First-principles data

When threefold-coordinated oxygen vacancy adjacent to Sn in HfO₂ at Δμ(O) = −1 eV is calculated with VASP (PBEsol, Makov-Payne), the first-electron thermal trap depth below the CBM is 1.80 eV, the first-electron optical trap depth is 3.15 eV, the U value of the defect is -0.512 eV and the E_bind is 0.393 eV.
When vacancy on a fourfold site next to Ta and Mg in Y₂O₃ at a relative chemical potential Δμ(O) of −4 eV is calculated with VASP (PBEsol, Makov-Payne), the first-electron thermal trap depth below the CBM is 1.96 eV, the first-electron lattice relaxation energy E_rel is 1.05 eV, the U value of the defect is 0.495 eV and the E_bind is 0.750 eV.